r2SCAN predicts that the point defect Hᵢ in TiTaN₂ [I4₁/amd] (energetically preferred site, H surrounded by 2 Ta, 2 Ti and 4 N) (remark: the real crystal is probably full of vacancies, unlike this ideal one) has an energy quantum of the softest of the three localised hydrogen vibrations with the host held fixed of 172 meV, an intermediate ħω of the three localized H modes in a rigid host lattice of 186 meV and an energy of the highest of the three local vibrational modes of H in a frozen host lattice of 204 meV.